First-principles data

1. Nd2MgTiO6 (P2_1/c, #14): DFT (r2SCAN) effective longitudinal optical phonon frequency 74 meV
2. PtSi3As2 (P1, #1): DFT (r2SCAN) effective longitudinal optical phonon frequency 37 meV
3. SrYAgSe2S (Cmcm, #63): DFT (r2SCAN) effective longitudinal optical phonon frequency 26 meV
4. Pb3SI3Br (P21/m): r2SCAN+rVV10 and r2SCAN effective longitudinal optical phonon frequency 15 meV
5. α-LaS2: DFT (r2SCAN) effective longitudinal optical phonon frequency 31 meV
6. TaPtAl (F-43m, #216): DFT (r2SCAN) effective longitudinal optical phonon frequency 27 meV
7. GaSiO3 (P-31m): DFT (r2SCAN) effective longitudinal optical phonon frequency 88 meV
8. 14H-SiC: DFT (r2SCAN) effective longitudinal optical phonon frequency 121 meV
9. Ca2SnS3 (P-3m1, #164): DFT (r2SCAN) effective longitudinal optical phonon frequency 27 meV
10. BiAu3O6 (C2/m, #12): DFT (r2SCAN) effective longitudinal optical phonon frequency 20 meV
11. MgAgP (F-43m, #216): DFT (r2SCAN) effective longitudinal optical phonon frequency 35 meV
12. Y4C3 (I-43d): DFT (r2SCAN) effective longitudinal optical phonon frequency 42 meV
13. BaAlTaO5 (C2/c, #15): DFT (r2SCAN) effective longitudinal optical phonon frequency 72 meV
14. antifluorite Li2Te: DFT (r2SCAN) effective longitudinal optical phonon frequency 41 meV
15. BaLaAgSe3 (Cmcm, #63): r2SCAN+rVV10 and r2SCAN effective longitudinal optical phonon frequency 21 meV
16. Lu2Hf2O7 (C2/m, #12): DFT (r2SCAN) effective longitudinal optical phonon frequency 68 meV